Computed values

Calculations on the point defect Cd_i in HgMgSSe in R3m with r2SCAN+rVV10 yield a change in total magnetic moment of the cell on adding one Cd atom of 0.00 Bohr magnetons.